When the neutral molybdenum vacancy in MoPt2Si3 (space group Pmc2_1, orthorhombic) (24-atom cell, μi = μi(pure element)) is calculated with r2SCAN, the formation energy is 2.60 eV.

When TiGe2O6(001) surface (space group C2, monoclinic) (film 5.8 angstroms in thickness) is calculated with PBEsol+U, the electron affinity is 4.75 eV.